Task: estimate the scalar-relativistic r2SCAN result for an isolated pair of neutral B and I atoms (lowest electronic state found, classical scattering by the repulsive part of the potential, by centre-of-mass energy) (remark: not checked against measurements).
Answer: momentum-transfer cross section (at 100 eV) 2.95 Å², momentum-transfer cross section (at 300 eV) 1.59 Å², momentum-transfer cross section (at 1000 eV) 0.724 Å² and momentum-transfer cross section (at 3000 eV) 0.302 Å²

Q: What does scalar-relativistic CCSD(T) give for an isolated Ca⁰–Bi⁰ atom pair (CM-frame energies, classical scattering off the repulsive wall of the lowest electronic state found) (remark: not checked against measurements; less sure, as one determinant describes the pair poorly)?
A: The momentum-transfer cross section (at 100 eV) is 5.24 Å², the momentum-transfer cross section (at 300 eV) is 3.13 Å², the momentum-transfer cross section (at 1000 eV) is 1.64 Å² and the momentum-transfer cross section (at 3000 eV) is 0.850 Å².

Task: estimate the scalar-relativistic CCSD(T) result for an isolated Co⁰–W⁰ atom pair (CM-frame energies, classical scattering off the repulsive wall of the lowest electronic state found) (remark: not checked against measurements).
Answer: momentum-transfer cross section (at 100 eV) 3.89 Å² and momentum-transfer cross section (at 300 eV) 2.60 Å²

Q: What does scalar-relativistic ωB97M-V give for an isolated pair of neutral Li and Rh atoms (lowest electronic state found, classical scattering by the repulsive part of the potential, by centre-of-mass energy) (remark: not checked against measurements)?
A: The momentum-transfer cross section (at 100 eV) is 1.86 Å², the momentum-transfer cross section (at 300 eV) is 1.00 Å², the momentum-transfer cross section (at 1000 eV) is 0.445 Å² and the momentum-transfer cross section (at 3000 eV) is 0.175 Å².

Q: What does scalar-relativistic CCSD(T) give for an isolated Br⁰–Pd⁰ atom pair (CM-frame energies, classical scattering off the repulsive wall of the lowest electronic state found) (remark: not checked against measurements)?
A: The momentum-transfer cross section (at 100 eV) is 4.52 Å², the momentum-transfer cross section (at 300 eV) is 2.96 Å² and the momentum-transfer cross section (at 1000 eV) is 1.65 Å².

Task: estimate the scalar-relativistic PBE0 result for an isolated Co⁰–In⁰ atom pair (CM-frame energies, classical scattering off the repulsive wall of the lowest electronic state found) (remark: not checked against measurements).
Answer: momentum-transfer cross section (at 100 eV) 4.36 Å², momentum-transfer cross section (at 300 eV) 2.71 Å², momentum-transfer cross section (at 1000 eV) 1.45 Å² and momentum-transfer cross section (at 3000 eV) 0.781 Å²

Task: estimate the scalar-relativistic MP2 result for an isolated pair of neutral K and Pt atoms (lowest electronic state found, classical scattering by the repulsive part of the potential, by centre-of-mass energy) (remark: not checked against measurements).
Answer: momentum-transfer cross section (at 100 eV) 4.20 Å², momentum-transfer cross section (at 300 eV) 2.68 Å², momentum-transfer cross section (at 1000 eV) 1.50 Å² and momentum-transfer cross section (at 3000 eV) 0.782 Å²

Q: What does scalar-relativistic r2SCAN give for an isolated H⁰–Ti⁰ atom pair (CM-frame energies, classical scattering off the repulsive wall of the lowest electronic state found) (remark: not checked against measurements)?
A: The momentum-transfer cross section (at 100 eV) is 0.800 Å², the momentum-transfer cross section (at 300 eV) is 0.355 Å², the momentum-transfer cross section (at 1000 eV) is 0.110 Å² and the momentum-transfer cross section (at 3000 eV) is 0.0295 Å².